Simulation summary

r²SCAN+rVV10 run on RuTe4W2 (P1, No. 1) finished: C11 = 122 GPa, C12 = 13.4 GPa, C13 = 11.5 GPa, C22 = 118 GPa, C23 = 10.5 GPa, C33 = 119 GPa
r²SCAN+rVV10 run on C5H6N3NaO7 (P2_1/m, No. 11) finished: C11 = 27.4 GPa, C12 = 16.7 GPa, C13 = 19.9 GPa, C22 = 64.5 GPa, C23 = 28.9 GPa, C33 = 40.9 GPa
DFT (r2SCAN) run on In3Sc12Zn (P4/mmm, No. 123) finished: C11 = 110 GPa, C12 = 41.7 GPa, C13 = 42.4 GPa, C33 = 103 GPa, C44 = 46.6 GPa, C66 = 48.6 GPa
DFT (r2SCAN) run on Ni2Zn (C2/m, No. 12) finished: C46 = -11.8 GPa
DFT (r2SCAN) run on La5SnZn4 (P4/mmm, No. 123) finished: C11 = 69.1 GPa, C12 = 38.7 GPa, C13 = 39.9 GPa, C33 = 73.7 GPa, C44 = 34.3 GPa, C66 = 32.9 GPa
DFT (r2SCAN) run on Ni4YZn (Cmmm, No. 65) finished: C11 = 244 GPa, C12 = 103 GPa, C13 = 105 GPa, C22 = 237 GPa, C23 = 88.6 GPa, C33 = 284 GPa
r²SCAN+U run on Al9CrO12(BO3)2 (P1) finished: C45 = 0.5 GPa, C46 = -2.3 GPa, C56 = 4.1 GPa
DFT (r2SCAN) run on PtRu6V5 (Immm, No. 71) finished: C44 = 103 GPa, C55 = 132 GPa, C66 = 113 GPa